First-principles data

With rev-vdW-DF2//r2SCAN+rVV10, we obtain for the etch step *Al + *OH + HF(g) + NH3(g) → *Al-F + H2O(g) + NH3(g) (HF turning OH into H2O, with NH3 as the proton's relay) on AlN(0001) (top-layer Al sites: 75% Al-OH, 25% Al-H2O) (1.00 nm² cell) (remark: not checked against measurements; a barrierless path may exist; a higher saddle may lie on the way; other bonds change too; the polar slab has an unscreened field; the saddle covers only a later part of the step; the saddle covers only part of the step; the surface is metastable, as it has a lower form) an E(TS) − E(adsorbed products) of 0.63 eV.

Calculations on a near-interface Si dangling bond with three C back-bonds at Al2O3/4H-SiC(0001) (0.8 Å into the 4H-SiC from interface 1, the Si face, (0001), of 4H-SiC against Al2O3, total charge +1, reaction: Si-H → bare Si + H in a nearby bond) with HSE06 (remark: one path at one site in one model; the end is hardly a minimum; this method missed its lab check) yield a reverse reaction barrier of 0.01 eV.

Calculations on near-interfacial V_O in model 2 of an amorphous SiO2/InGaZnO4 bilayer, both layers amorphous (0.5 Å into the amorphous SiO2 from interface 2, total charge +2, reaction: H in the O vacancy + H on a nearby anion → the vacancy + H2) with HISS (remark: one path at one site in one model; not checked against measurements) yield a reverse reaction barrier of 0.58 eV.

Calculations on the etch step *Ga + *OH + HBr(g) → *Ga-Br + H2O(g) (HBr turning OH into H2O) on GaAs(110), with one OH on each top Ga and one H on each top As (1.35 nm² cell) with RPBE//r2SCAN+rVV10 (remark: not checked against measurements; a higher saddle may lie on the way; the saddle covers only a later part of the step; the saddle covers only part of the step; the surface is metastable, as it has a lower form) yield a reverse reaction barrier with the products still adsorbed of 0.73 eV.